Simulation summary

According to r²SCAN+U and HSE06, F6 Ge1 W1 (R-3) (remark: has imaginary modes) has a highest polar LO phonon frequency of 601 cm^-1.
According to r²SCAN, KZnBr3·2H2O (P21/c) has a highest polar LO phonon frequency of 3746 cm^-1.
According to r²SCAN, Ca2MgTeO6 (C2/m) has a highest polar LO phonon frequency of 794 cm^-1.
At the r²SCAN level, NASICON-type AgZr2(PO4)3 shows a highest polar LO phonon frequency of 1240 cm^-1.
According to r²SCAN and r²SCAN+rVV10, In2 Mg2 Se5 (P-3m1) has a highest polar LO phonon frequency of 292 cm^-1.
At the r²SCAN and r²SCAN+rVV10 level, F3 O2 Re1 (P21/c) shows a highest polar LO phonon frequency of 1080 cm^-1.
At the r²SCAN level, Ag1 Ba1 O3 Y1 (P21/m) shows a highest polar LO phonon frequency of 615 cm^-1.
According to r²SCAN+U+rVV10 and HSE06, C6H12MnO14P2 (P-1) has a highest polar LO phonon frequency of 3646 cm^-1.
According to r²SCAN, Ge1 Mg2 O4 (Imma) has a highest polar LO phonon frequency of 797 cm^-1.
According to r²SCAN, Al1 Fe1 Hf1 Ir1 (F-43m) has a highest polar LO phonon frequency of 321 cm^-1.
According to r²SCAN+U and HSE06, Ca3 Co1 O6 Zn1 (C2/c) has a highest polar LO phonon frequency of 680 cm^-1.
According to r²SCAN, Na1 O9 P3 Sr1 (P-1) has a highest polar LO phonon frequency of 1334 cm^-1.
According to r²SCAN, O6 Te1 Tl6 (R-3) has a highest polar LO phonon frequency of 572 cm^-1.
According to r²SCAN and r²SCAN+rVV10, As4 Ba3 Si2 (C2/c) has a highest polar LO phonon frequency of 447 cm^-1.
According to r²SCAN, Ca1 N2 O1 W1 (P1) has a highest polar LO phonon frequency of 1074 cm^-1.
At the r²SCAN level, Ba2CaB2S6 (C2/m) shows a highest polar LO phonon frequency of 888 cm^-1.
At the r²SCAN level, Rb2ThMo3O12 (C2/c) shows a highest polar LO phonon frequency of 975 cm^-1.
According to r²SCAN, S1 Se2 Y2 (Cmcm) has a highest polar LO phonon frequency of 337 cm^-1.
At the r²SCAN level, Al1 H2 Na3 O9 P2 (C2/m) shows a highest polar LO phonon frequency of 3777 cm^-1.
According to PBEsol+U, Cu1 F6 Sn1 (P-1) has a highest polar LO phonon frequency of 632 cm^-1.
At the r²SCAN level, B1 F3 Na2 O4 S1 (P-1) shows a highest polar LO phonon frequency of 1291 cm^-1.
According to r²SCAN and r²SCAN+rVV10, Ba1 Cu1 S1 Te2 Y1 (Cmcm) has a highest polar LO phonon frequency of 275 cm^-1.
According to r²SCAN, Ag2SO4 (I-42m) has a highest polar LO phonon frequency of 1125 cm^-1.
According to r²SCAN, weberite-type La3TaO7 (Cmcm) (remark: has imaginary modes) has a highest polar LO phonon frequency of 650 cm^-1.
At the r²SCAN and r²SCAN+rVV10 level, ferrielectric CuInP2S6 shows a highest polar LO phonon frequency of 598 cm^-1.
According to r²SCAN, B3 O6 Tb1 (C2/c) has a highest polar LO phonon frequency of 1583 cm^-1.
According to r²SCAN, O8 Pb2 Te1 U1 (P21/c) has a highest polar LO phonon frequency of 825 cm^-1.
At the r²SCAN level, O11 Tb2 Te4 (C2/c) shows a highest polar LO phonon frequency of 817 cm^-1.
According to r²SCAN and r²SCAN+rVV10, As1 In2 P1 (I-42d) has a highest polar LO phonon frequency of 334 cm^-1.
According to r²SCAN+rVV10 and HSE06, C16H12NiO12 (P-1) has a highest polar LO phonon frequency of 3613 cm^-1.
According to PBEsol+U, La2NiRuO6 (P21/c) has a highest polar LO phonon frequency of 653 cm^-1.
At the r²SCAN level, Cs1 N9 Sr1 (C2/c) shows a highest polar LO phonon frequency of 2239 cm^-1.